When Y3ScSi6N8O6 in Cm (+0.5% uniaxial strain along [100]) is calculated with SevenNet-0 (machine-learned potential), the strain energy is 0.221 meV atom⁻¹ and the tension-positive uniaxial stress is 1.196 GPa.